Formula & Symmetry & System & Method & Remark & Substitution energy E$_{sub}$ [eV] \\
\hline
rhombohedral Co$_{3}$Al$_{3}$Si & No. 166 & Si-site As (As$_\text{Si}$), 1 in 4 & HSE06 hybrid DFT & doubtful: it includes the strain energy of another functional's geometry & 0.71 \\
Ag6Zn6Sn & C2/m & Cd substituting for Ag (site 3 of 3), 1 in 12 & DFT (PBEsol) & - & 0.06 \\
Zr4FeNi & I422 & Co substituting for Fe, 1 in 4 & r2SCAN meta-GGA & - & -0.65 \\
Cu2ZnSnSe3Te & Cm & As substituting for Te, 1 in 4 & rev-vdW-DF2 & doubtful: it includes the strain energy of another functional's geometry & 0.50 \\
rhombohedral Na$_{2}$PbCdCl$_{6}$ & No. 146 & Na-site Ag (Ag$_\text{Na}$) (site 1 of 2), 1 in 8 & r2SCAN-L & doubtful: it includes the strain energy of another functional's geometry & 2.82 \\
monoclinic SiO$_{2}$ & No. 9 & Si-site Ge (Ge$_\text{Si}$) (site 2 of 2), 1 in 16 & r2SCAN meta-GGA & - & 3.95 \\
monoclinic Hf$_{2}$TiGeO$_{8}$ & No. 10 & Hf-site Nb (Nb$_\text{Hf}$), 1 in 4 & PET-OMat-S (machine-learned potential) & - & 3.05 \\
Th3P4-type La$_{3}$Se$_{4}$ & - & Se-site Br (Br$_\text{Se}$), 1 in 16 & r2SCAN+SOC & doubtful: it includes the strain energy of another functional's geometry & 0.91 \\
orthorhombic SnSi$_{3}$CGe$_{3}$ & No. 25 & C-site N (N$_\text{C}$), 1 in 4 & SOGGA & doubtful: it includes the strain energy of another functional's geometry & -1.93 \\
Sr4GaBi & C2/c & Ge substituting for Bi, 1 in 4 & PET-OMat-S (machine-learned potential) & - & 0.81 \\
rhombohedral Hf$_{6}$CN$_{5}$ & No. 148 & N-site P (P$_\text{N}$) (site 1 of 3), 1 in 20 & DFT (PBEsol) & - & 3.24 \\
6R-TaSe$_{2}$ & - & Ta-site Cd (Cd$_\text{Ta}$) (site 1 of 2), 1 in 8 & r2SCAN+rVV10 & - & 2.42 \\
trigonal Sn$_{3}$Ge$_{2}$S$_{2}$Se$_{8}$ & No. 164 & S-site Bi (Bi$_\text{S}$), 1 in 6 & rVV10 & - & 1.43 \\
MgO2 & Pa-3 & Br substituting for Mg, 1 in 8 & GAM & - & 8.48 \\
trigonal HfTiGaC & No. 164 & C-site Si (Si$_\text{C}$) (next to 6 Ti), 1 in 8 & r2SCAN meta-GGA & - & 2.83 \\
AlB2-type HfB2 & P6/mmm & Cr substituting for Hf, 1 in 8 & PET-OMat-S (machine-learned potential) & - & 2.65 \\